With r2SCAN, we obtain for Ba₂CuPt₄Sb₃ (P4̄m2, #115) a CIELAB lightness L* of 76, a color coordinate a* of -5, a CIE 1976 b* coordinate of 7 and a C*ab of 8.
With r2SCAN, we obtain for GaMnRu₂ (P4/mmm, #123) a R at λ = 450 nm of 52 %, a R at λ = 550 nm of 50 %, a R at λ = 633 nm of 52 % and a R at λ = 650 nm of 54 %.
With r2SCAN, we obtain for SrPtAl2Ge (I4mm) a shear modulus μ of 49.9 GPa, a Young's modulus of 126 GPa, a Poisson's ratio of 0.26, a crystal density of 6.75 g/cm3, a bulk modulus B of 87.0 GPa and a universal anisotropy index A^U of 0.12.
Calculations on FeP₄Ru (P2/m, #10) with r2SCAN yield a B/G ratio of 1.21, a vl of 8.41 km/s, a shear wave velocity of 5.27 km/s, a Debye-averaged speed of sound of 5.80 km/s, a θD of 723 K and an amorphous limit of the lattice thermal conductivity of 1.8 W m⁻¹ K⁻¹.